Calculated properties

Q: What does rev-vdW-DF2 give for trigonal ordered MoSe₀.₅Te₁.₅ (P3m1) (-0.5% biaxial strain in the (0001) plane)?
A: The lattice constant a is 3.461 Å, the lattice constant c is 13.93 Å, the density is 7.510 g/cm³, the mean distance to the nearest neighbour is 2.665 Å, the shortest distance from Te to its first shell of neighbours is 2.715 Å and the longest distance from Te to its first shell of neighbours is 2.727 Å.

Task: estimate the PBE+U result for Co6InO8 (I4/mmm).
Answer: lattice constant a 6.657 Å and lattice constant c 9.314 Å

Q: What does GGA-PBEsol give for KLiNb2Se4 (P-3m1) (+1% uniaxial strain along [11-20])?
A: The lattice constant a is 3.525 Å, the lattice constant c is 14.78 Å, the density is 5.685 g/cm³, the mean distance to the nearest neighbour is 2.682 Å, the shortest distance from K to its first shell of neighbours is 3.175 Å and the longest distance from K to its first shell of neighbours is 3.558 Å.

Q: What does r²SCAN give for hexagonal Co₆Ge₃Si₃Zr (P-6m2) (+2.4% biaxial strain in the (0001) plane)?
A: The lattice constant a is 5.063 Å, the lattice constant c is 7.503 Å, the density is 7.447 g/cm³, the mean distance to the nearest neighbour is 2.372 Å, the shortest distance from Ge to its first shell of neighbours is 2.354 Å and the longest distance from Ge to its first shell of neighbours is 2.418 Å.

Q: What does PBE+D3(BJ) give for monoclinic ordered SnS₁.₇₅Se₀.₂₅ (Cm) (-1.5% biaxial strain in the (100) plane)?
A: The lattice constant a is 13.40 Å, the lattice constant b is 3.635 Å, the lattice constant c is 12.58 Å, the density is 4.777 g/cm³, the mean distance to the nearest neighbour is 2.576 Å and the shortest distance from Se to its first shell of neighbours is 2.680 Å.

Task: estimate the r²SCAN result for cubic AlBiO₆Sr₂ (Fm-3m).
Answer: lattice constant a 7.954 Å, density 6.695 g/cm³ and mean distance to the nearest neighbour 2.104 Å

Q: What does r²SCAN give for TaW3Mo2N6 (P3m1)?
A: The lattice constant a is 2.879 Å, the lattice constant c is 17.25 Å, the density is 13.52 g/cm³, the mean distance to the nearest neighbour is 2.181 Å, the shortest distance from Mo to its first shell of neighbours is 2.208 Å and the longest distance from Mo to its first shell of neighbours is 2.240 Å.

Task: estimate the GGA-PBEsol result for monoclinic ordered Si₀.₅Ge₀.₅O₂ (P2₁).
Answer: lattice constant a 4.982 Å, lattice constant b 8.435 Å, lattice constant c 5.103 Å, density 2.921 g/cm³ and mean distance to the nearest neighbour 1.640 Å

Q: What does GGA-PBE give for orthorhombic FeNiPdPt (Pmmm) (-2.4% biaxial strain in the (010) plane)?
A: The lattice constant a is 3.579 Å, the lattice constant b is 3.949 Å, the lattice constant c is 3.778 Å, the density is 12.94 g/cm³, the mean distance to the nearest neighbour is 2.602 Å and the shortest distance from Pt to its first shell of neighbours is 2.602 Å.

Task: estimate the GGA-PBEsol result for trigonal CoMnNi (P3m1).
Answer: lattice constant a 2.430 Å, lattice constant c 5.979 Å, density 9.368 g/cm³, mean distance to the nearest neighbour 2.390 Å, shortest distance from Co to its first shell of neighbours 2.370 Å and longest distance from Co to its first shell of neighbours 2.483 Å

Q: What does GGA-PBEsol give for orthorhombic Nb₂O₈TiV (Pmmm)?
A: The lattice constant a is 2.952 Å, the lattice constant b is 6.640 Å, the lattice constant c is 6.697 Å, the density is 5.220 g/cm³ and the mean distance to the nearest neighbour is 1.981 Å.

Q: What does GGA-PBE give for cubic Hf₂LaNaO₆ (Fm-3m) (at 12 GPa)?
A: The lattice constant a is 8.068 Å, the density is 7.778 g/cm³, the mean distance to the nearest neighbour is 2.184 Å and the mean distance from the Hf site to its 6 nearest neighbours is 2.017 Å.